Computed values

Ce1 Dy3 Rb4 S8 (space group R-3m) was studied in r2SCAN+rVV10, where its average volume per atom equals 27.5 Å3/atom.

Bi6 Ca5 Sn2 (space group Pbam) was studied in r2SCAN+rVV10, where its average volume per atom equals 32.2 Å3/atom.

Within r2SCAN, Ga1 Si1 Ta4 (space group P4/mcc) is found to have an average volume per atom of 16.4 Å3/atom.

Within r2SCAN+rVV10, Lu1 Rb2 S4 Sc1 (space group P-3m1) is found to have an average volume per atom of 24.8 Å3/atom.

Within r2SCAN, Fe7 Si6 Ta4 (space group Im-3m) is found to have an average volume per atom of 12.7 Å3/atom.

Within r2SCAN+rVV10, La1 Rb2 Sc1 Se4 (space group P2/m) is found to have an average volume per atom of 30.5 Å3/atom.

Within r2SCAN, Hf2 O7 Sc2 (space group C2/m) is found to have an average volume per atom of 14.5 Å3/atom.

Ho5 Pt3 (space group P63/mcm) was studied in r2SCAN, where its average volume per atom equals 23.1 Å3/atom.

Cr3 W4 (space group I4/mmm) was studied in r2SCAN, where its average volume per atom equals 14.4 Å3/atom.

Within r2SCAN+U, Cu2Mn(PO4)2 (space group P1) is found to have an average volume per atom of 11.4 Å3/atom.

Cr1 Pt6 W1 (space group P4/mmm) was studied in r2SCAN, where its average volume per atom equals 15.2 Å3/atom.

Bi1 Ca4 O1 Pt1 (space group I4mm) was studied in r2SCAN+rVV10, where its average volume per atom equals 24.2 Å3/atom.

Within r2SCAN, F6 Rb1 Rh1 Tl1 (space group P312) is found to have an average volume per atom of 20.0 Å3/atom.

Br1 Mn1 O2 Ra1 (space group Cmcm) was studied in r2SCAN+U, where its average volume per atom equals 23.6 Å3/atom.

Within r2SCAN, La3 Rh4 Sb4 (space group Immm) is found to have an average volume per atom of 23.5 Å3/atom.

Within r2SCAN, Zr3Co2Au (space group P4/mmm) is found to have an average volume per atom of 17.7 Å3/atom.